TiPtGa [P63/mmc], (0001) surface; BEEF-vdW, on RPBE's structures; adsorption energy of C by BEEF-vdW: 2.36 eV
Bi3In10Ni12Sn [R3m, No. 160], (0001) surface, slab: large; BEEF-vdW, on RPBE's structures; adsorption energy of C by BEEF-vdW: 2.97 eV; adsorption energy of CH3 by BEEF-vdW: 0.99 eV; adsorption energy of C less that of CH3 by BEEF-vdW: 1.98 eV
NiPdSi [Pnma, No. 62], (210) surface, slab: large; BEEF-vdW, on RPBE's structures; adsorption energy of C by BEEF-vdW: 3.17 eV; adsorption energy of O by BEEF-vdW: -0.05 eV; adsorption energy of C less that of O by BEEF-vdW: 3.22 eV
Ta3Pt3WSe6S8 [P-3], (0001) surface; BEEF-vdW, on RPBE's structures; adsorption energy of C by BEEF-vdW: 4.49 eV; adsorption energy of CH3 by BEEF-vdW: 0.54 eV; adsorption energy of C less that of CH3 by BEEF-vdW: 3.95 eV